Simulation summary

Cr$_{2}$Mn$_{3}$Ga(10$\bar{1}$0) slab (P$\bar{3}$m1, #164) by r²SCAN => specific surface energy 1.7 J/m^2
Sc2SbS (Pnma), (101) surface by r²SCAN => specific surface energy 0.9 J/m^2
LaMgO6RuSr (Pc, No. 7) by r²SCAN => TD-DFT optical penetration depth δ$_{p}$ at λ = 30.4 nm 17.7 nm, TD-DFT optical penetration depth δ$_{p}$ at λ = 58.4 nm 8.1 nm, TDDFT reflectance at 30.4 nm 1.71 %, TDDFT reflectance at 58.4 nm 7.2 %
ZnIn2SnN4 (I-42m), (110) surface by r²SCAN => specific surface energy 1.6 J/m^2
Nb$_{5}$Rh (Cmmm, #65), wavelength: 633, thickness: 10 by GGA-PBEsol => plasma energy (minimum over polarisation directions) 5.57 eV, principal plasma energy ratio ħω_p,mid/ħω_p,max 0.93, reflectivity at 633 nm 72 %, Q$_{LSP}$ (−ε′/ε″) at 633 nm 0.57, L* 86, color coordinate a* 1
La$_{3}$Pd$_{4}$Zn$_{4}$ (Immm, #71) by r2SCAN with the coupling to phonons => electronic heat capacity coefficient calculated with r2SCAN, after any correction for spin-orbit interaction 18.74 mJ/(mol K²)
BaCuBi (P6$_{3}$/mmc, #194) by r²SCAN => net magnetization 0.0 μB/atom
orthorhombic copper zinc silicon selenide by HSE06+D3 => calculated smallest direct gap 1.86 eV, D$_{calc}$ 5.42 g cm⁻³, energy relative to competing phases -13 meV atom⁻¹; vs measured: smallest direct gap 2.35 eV (wurtz-stannite, 300 K), density 5.25 g/cm³ (orthorhombic wurtz-stannite, calculated from X-ray cell)
Pd$_{12}$Te (R$\bar{3}$, #148) by GGA-PBEsol => modulus of elasticity in shear 41 GPa, elastic modulus (E) 116 GPa
ordered InSe$_{0.25}$S$_{0.75}$ (Pmn2$_{1}$, #31) by HSE => calculated E$_{gap}$ 1.5 eV
CaMn2Bi2 (P-3m1), gap: own, wavelength: 365, period: 100, width: 30, height: 150 by Meep, on r2SCAN => wire-grid polarizer extinction ratio at 365 nm 31.7 dB, optical transmission through the wire-grid polarizer (WGP) at 365 nm 65 %
Li$_{3}$AuTl$_{2}$ (P3m1, #156) by r²SCAN => net magnetization 0.0 μB/atom